{"formula": "hexagonal TaMoS₂Te₂", "sg": "P6̄m2", "xc": "optB86b-vdW", "density of states within about 0.2 eV of the Fermi level [states/eV per atom]": 0.590}
{"formula": "orthorhombic Ge₂SiN₄", "sg": "Imma", "case": "under biaxial strain of -3% in the (001) plane, other dimensions fixed", "xc": "GGA-PBE", "mean distance to the nearest neighbour [Å]": 1.872, "shortest distance from Ge to its first shell of neighbours [Å]": 1.849, "longest distance from Ge to its first shell of neighbours [Å]": 1.991}
{"formula": "monoclinic HfZr₂O₆", "sg": "C2", "xc": "GGA-PBEsol", "energy of formation [eV per atom]": -3.22}
{"formula": "hexagonal CoSb", "sg": "P6₃/mmc", "case": "lattice fixed to that of CoAs", "xc": "GGA-PBEsol", "density of states within about 0.2 eV of the Fermi level [states/eV per atom]": 0.449, "mean Fermi velocity [10⁵ m/s]": 6.657, "largest spin moment on one atom [μB]": 0.000}